crystal; symmetry; case; method; remark; result
ZrB2; P6/mmm; dissolved Pt, rich limits set by the pure elements or spontaneous vacancies, ignoring other compounds; DFT-r2SCAN; "not checked against measurements; may not be converged with the cell's size; this route is in doubt"; "Zr-rich equilibrium activation enthalpy of interstitial diffusion, with its most stable site as the zero of energy 9.63 eV; B-rich equilibrium activation enthalpy of interstitial diffusion, with its most stable site as the zero of energy 9.16 eV"
Ta4N5; I4/m, tetragonal; Ca impurity, rich limits set by the pure elements or spontaneous vacancies, ignoring other compounds; PBEsol on r2SCAN geometries; not checked against measurements; "Ta-rich equilibrium activation enthalpy of interstitial diffusion, with its most stable site as the zero of energy 5.67 eV; N-rich equilibrium activation enthalpy of interstitial diffusion, with its most stable site as the zero of energy 7.54 eV"
Ta2N; P-31m, trigonal; In impurity, rich limits set by the pure elements or spontaneous vacancies, ignoring other compounds; PBEsol on r2SCAN geometries; not checked against measurements; "Ta-rich equilibrium activation enthalpy of interstitial diffusion, with its most stable site as the zero of energy 7.22 eV; N-rich equilibrium activation enthalpy of interstitial diffusion, with its most stable site as the zero of energy 8.81 eV"
MoSi2; I4/mmm; dissolved Os, rich limits set by the pure elements or spontaneous vacancies, ignoring other compounds; RPBE on r2SCAN geometries; "not checked against measurements; may not be converged with the cell's size; this route is in doubt"; "Mo-rich equilibrium activation enthalpy of interstitial diffusion, with its most stable site as the zero of energy 7.23 eV; Si-rich equilibrium activation enthalpy of interstitial diffusion, with its most stable site as the zero of energy 8.61 eV"
ZrC; Fm-3m, cubic; Re impurity, rich limits set by the pure elements or spontaneous vacancies, ignoring other compounds; RPBE on r2SCAN geometries; not checked against measurements; "Zr-rich equilibrium activation enthalpy of interstitial diffusion, with its most stable site as the zero of energy 6.92 eV; C-rich equilibrium activation enthalpy of interstitial diffusion, with its most stable site as the zero of energy 7.79 eV"
NbN; P-6m2, hexagonal; Rh impurity, rich limits set by the pure elements or spontaneous vacancies, ignoring other compounds; optB86b-vdW on r2SCAN geometries; not checked against measurements; "Nb-rich equilibrium activation enthalpy of interstitial diffusion, with its most stable site as the zero of energy 8.31 eV; N-rich equilibrium activation enthalpy of interstitial diffusion, with its most stable site as the zero of energy 10.98 eV"
NbC; Fm-3m, cubic; Ti impurity, rich limits set by the pure elements or spontaneous vacancies, ignoring other compounds; optB86b-vdW on r2SCAN geometries; "not checked against measurements; this route is in doubt"; "Nb-rich equilibrium activation enthalpy of interstitial diffusion, with its most stable site as the zero of energy 10.11 eV; C-rich equilibrium activation enthalpy of interstitial diffusion, with its most stable site as the zero of energy 10.24 eV"
RhSi; Pnma; dissolved Sb, rich limits set by the pure elements or spontaneous vacancies, ignoring other compounds; optB86b-vdW on r2SCAN geometries; not checked against measurements; "Rh-rich equilibrium activation enthalpy of interstitial diffusion, with its most stable site as the zero of energy 6.30 eV; Si-rich equilibrium activation enthalpy of interstitial diffusion, with its most stable site as the zero of energy 4.73 eV"
Nb4N3; I4/mmm, tetragonal; Li impurity, rich limits set by the pure elements or spontaneous vacancies, ignoring other compounds; PBEsol on r2SCAN geometries; not checked against measurements; "Nb-rich equilibrium activation enthalpy of interstitial diffusion, with its most stable site as the zero of energy 4.77 eV; N-rich equilibrium activation enthalpy of interstitial diffusion, with its most stable site as the zero of energy 6.81 eV"
WN; Pm-3m, cubic; Fe impurity, rich limits set by the pure elements or spontaneous vacancies, ignoring other compounds; DFT-r2SCAN; "not checked against measurements; this route is in doubt"; "W-rich equilibrium activation enthalpy of interstitial diffusion, with its most stable site as the zero of energy 6.93 eV; N-rich equilibrium activation enthalpy of interstitial diffusion, with its most stable site as the zero of energy 6.93 eV"